Computed values

| Crystal | Space group | Functional | Optical birefringence at λ = 589 nm (provided ħω is below the direct bandgap) | n at 589 nm (for ħω < direct Eg) |
|---|---|---|---|---|
| Na₂BaS₄ | I4/mcm, no. 140 | r2SCAN+rVV10 with independent particles and HSE06's gap, at 589 nm | 0.219 | 2.13 |
| TiO₂ (titanium dioxide) | Pbcn, no. 60 | r2SCAN with independent particles and HSE06's gap, at 589 nm | 0.103 | 2.55 |
| K₆(XeO₆)(O₂) | P1̄, no. 2 | r2SCAN with independent particles and G0W0's gap, at 589 nm | 0.049 | 1.60 |
| LiLuMg₁₈Se₁₆S₄ | P4/mmm, no. 123 | r2SCAN with independent particles and G0W0's gap, at 589 nm | 0.000 | 2.36 |
| BaCu₂O₄ | Cmmm, no. 65 | r2SCAN+rVV10 with independent particles and HSE06's gap, at 589 nm | 0.773 | 2.19 |
| YSiHBrF₃ | P2/m, no. 10 | r2SCAN with independent particles and HSE06's gap, at 589 nm | 0.292 | 1.76 |
| Rb3MgTiBr9 | P63 | r2SCAN with independent particles and HSE06's gap, at 589 nm | 0.011 | 2.02 |
| K₂TeSe | Pnma, no. 62 | r2SCAN with independent particles and HSE06's gap, at 589 nm | 1.296 | 2.72 |
| Hg2Mo2O7 | P-1 | r2SCAN with independent particles and HSE06's gap, at 589 nm | 0.527 | 2.53 |
| Tl₁₁Nb₃O₁₂(TeO₃) | R3, no. 146 | r2SCAN with independent particles and HSE06's gap, at 589 nm | 0.012 | 2.17 |
| Zn₂SnSeSCl₄ | Pmm2, no. 25 | r2SCAN+rVV10 with independent particles and HSE06's gap, at 589 nm | 0.030 | 2.13 |
| GaN₃ | P4̄3m, no. 215 | r2SCAN with independent particles and HSE06's gap, at 589 nm | 0.000 | 1.32 |